r2SCAN+rVV10 run on Bi2CoHo6 (P-62m, no. 189) finished: ρλ along the worst axis = 63.1 ×10⁻¹⁶ Ω m², spin polarization of the current = 53 %